PET-MAD-S 1.6 (machine-learned potential) gives Ba(i)^{×} in Ba2GeSi (Amm2, no. 38) (28-atom cell, from the pure elements) an E_f of 2.3 eV.
PET-OMat-S (machine-learned potential) predicts that C(N)^{×} in Zr3CN (R3c, no. 161) (30-atom cell, from the pure elements) has an E_f of 2.0 eV.
MACE-MPA-0 (machine-learned potential) gives Br(i)^{×} in K3Cl2Br (P-6m2, no. 187) (24-atom cell, from the pure elements) an E_f of 0.6 eV.
r2SCAN+rVV10 gives Pb(i)^{×} in Pb2Bi2Te5 (P-3m1, no. 164) (36-atom cell, from the pure elements) an E_f of 0.2 eV.
DFT-LDA predicts that Va(Cr)^{×} (site 3 of 3) in chromium sesquiselenide (R-3, no. 148) (30-atom cell, Se-rich) (remark: doubtful: it includes the strain energy of another functional's geometry) has an E_f of 0.6 eV.
r²SCAN gives N(i)^{×} in WMo3N4 (P-3m1, no. 164) (32-atom cell, from the pure elements) (remark: doubtful) an E_f of 2.9 eV.
DFT-LDA predicts that Va(Si)^{×} in Ge2SiN4 (I-42d, no. 122) (28-atom cell, from the pure elements) (remark: doubtful: it includes the strain energy of another functional's geometry) has an E_f of 11.3 eV.
PBEsol+D3(BJ) gives Va(As)^{×} in Al2AsP (P-4m2, no. 115) (32-atom cell, from the pure elements) (remark: doubtful: it includes the strain energy of another functional's geometry) an E_f of 4.1 eV.
GGA-PBE gives Va(In)^{×} (site 2 of 3) in Pt2In3Ga (P-4m2, no. 115) (24-atom cell, from the pure elements) an E_f of 1.4 eV.
PET-MAD-S 1.6 (machine-learned potential) predicts that a neutral H interstitial in Pt2Al3 (P-3m1) (30-atom cell, Al-rich) has an E_f of 0.7 eV.
LAK gives a neutral Te vacancy in KNaTe (Pnma) (24-atom cell, from the pure elements) (remark: doubtful: it includes the strain energy of another functional's geometry) an E_f of 4.2 eV.
AM05 gives Va(P)^{×} (next to 4 In) in InGaP2 (P3m1, no. 156) (32-atom cell, from the pure elements) (remark: doubtful: it includes the strain energy of another functional's geometry) an E_f of 1.7 eV.
GGA-PBE gives O(i)^{×} in Pb2TiSnO6 (I4mm, no. 107) (30-atom cell, from the pure elements) (remark: doubtful: it includes the strain energy of another functional's geometry) an E_f of 3.8 eV.
GGA-PBEsol gives C(i)^{×} in Sn2Si4C3Ge3 (Pmm2, no. 25) (24-atom cell, from the pure elements) an E_f of 1.8 eV.
GGA-PBEsol predicts that a neutral Hf-on-Zr antisite in HfZr (R-3m) (32-atom cell, Zr-rich) has an E_f of -0.1 eV.
GGA-PBEsol gives Va(Al)^{×} (next to 3 Al, 1 Ga and 8 Ti) in Ti4GaAl3 (Cmmm, no. 65) (32-atom cell, from the pure elements) an E_f of 2.8 eV.